{"compound": "isolated neutral Tl–Bi atom pair", "system": "lowest electronic state found, relative to the separate atoms", "method": "scalar-relativistic Hartree-Fock", "remark": "not checked against measurements", "pair potential V(r) at r = 1 Å [eV]": 450.9, "pair potential V(r) at r = 1.1 Å [eV]": 289.7}
{"compound": "aqueous oxidation of the Si-H bond of Si(SiH3)(NH2)(OH)-H (a cluster model of silicon with nitrogen) by HO2⁻", "system": "3 further explicit waters, etchant at 1 mol/L, multistep oxidation", "method": "ωB97M-V/SMD//B3LYP-D4", "remark": "this method missed its lab check; probably overstates the barrier, as another protonated group would leave first; probably too high, as this functional overestimates saddles with a long O-O bond", "electronic part (gas phase) of the Gibbs activation barrier at 25 °C [kJ mol⁻¹]": 17.3, "continuum solvation contribution to the Gibbs energy of activation at 25 °C [kJ mol⁻¹]": 44.3, "vibrational zero-point term in the activation Gibbs energy at T = 25 °C [kJ mol⁻¹]": -7.7, "ΔH_therm contribution to ΔG‡(25 °C) [kJ mol⁻¹]": -2.7, "activation entropy term −TΔS‡ at 25 °C [kJ mol⁻¹]": 7.2}